{"formula": "RbCeNiSe3", "sg": "Cmcm", "xc": "HSE", "computed least direct gap [eV]": 1.18}
{"formula": "Pm2O2(CO3)", "sg": "Cmcm, no. 63", "xc": "r²SCAN", "hole mass (along c) [m_e]": 1.2, "hole mass (along b) [m_e]": 2.2, "hole mass (along a) [m_e]": 3.0}
{"formula": "C4H14CdCl4N2", "sg": "P2_1/c, no. 14", "xc": "r²SCAN+rVV10", "energy above hull [meV/atom]": 48, "cohesive energy [eV/atom]": 3.73, "density [g/cm³]": 2.18}
{"formula": "Ti2FeNi", "sg": "P4/mmm", "xc": "r²SCAN", "field gradient Vzz (Ni) [×10²¹ V/m²]": -0.59, "field gradient's asymmetry (Ni)": 0.00, "quadrupole coupling size (Ni) [MHz]": 2.30, "highest NQR line (Ni) [MHz]": 1.15}
{"formula": "La2MnIr4Si3", "sg": "P-4m2", "xc": "r²SCAN", "volume [Å³ per atom]": 17.8}
{"formula": "Hg(AsF6)Br", "sg": "P1, no. 1", "xc": "r²SCAN+SOC", "valence spin splitting [meV]": 13, "valence spin splitting coefficient α [eV Å]": 0.11, "conduction spin splitting [meV]": 0.00, "conduction spin splitting coefficient α [eV Å]": 0.10}
{"formula": "Sr2PdGa3Sn4 intermetallic", "sg": "P-4m2, no. 115", "xc": "r²SCAN", "electrons per atom (filled shells, Sn 5s)": 1.4, "band centre from the Fermi level (filled shells, Sn 5s) [eV]": -7.48, "electrons per atom (filled shells, Sn 5p)": 2.8, "band centre from the Fermi level (filled shells, Sn 5p) [eV]": -3.17}
{"formula": "nickel tin fluoride (NiSnF6)", "sg": "C2/m, no. 12", "xc": "r²SCAN+U", "largest spin moment within a sphere [μB]": 1.76}
{"formula": "strontium chromium molybdenum oxide (Sr2CrMoO6)", "sg": "P2_1/c, no. 14", "xc": "r²SCAN+U", "net moment [μB per atom]": 0.20}
{"formula": "TiPdAuIn intermetallic", "sg": "F-43m, no. 216", "case": "Au-197 Moessbauer spectrometry", "xc": "r²SCAN", "quadrupole splitting (Au) [mm/s]": 0.00}
{"formula": "YScPd2Al4", "sg": "Amm2", "xc": "r²SCAN", "states at the Fermi level per eV per atom of its element (Y 4d)": 0.72, "states at the Fermi level per eV per atom of its element (Sc 3d)": 0.90, "states at the Fermi level per eV per atom of its element (Pd 4d)": 0.12, "states at the Fermi level per eV per atom of its element (Al 3p)": 0.31}
{"formula": "potassium cerium fluoride (K3CeF7)", "sg": "Cm, no. 8", "xc": "r²SCAN+SOC", "valence spin splitting [meV]": 0.00, "conduction spin splitting [meV]": 1}